Simulation summary

| Formula | Symmetry | System | Method | Result |
|---|---|---|---|---|
| orthorhombic ordered W0.75Mo0.25O3 | Pmm2, No. 25 | +2.4% [010] uniaxial strain, lateral dimensions fixed | PET-OMAD-S (machine-learned potential) | total energy per atom referenced to zero strain 7.790 meV/atom; axial stress under uniaxial loading (tensile positive) 7.432 GPa |
| orthorhombic CdHg2Te3 | Imm2, No. 44 | ε_biax = +1.2% in the (001) plane | Stillinger-Weber (force field) | atomic volume 34.1 Å^3/atom |
| tetragonal BaZrAl6 | P4/mmm, No. 123 | - | DFT-PBE | N(E) within ~0.2 eV of EF 0.395 states/eV per atom |
| orthorhombic HgZn2SeTe2 | Imm2, No. 44 | - | HSE06@PBE | calculated energy band gap 1.07 eV |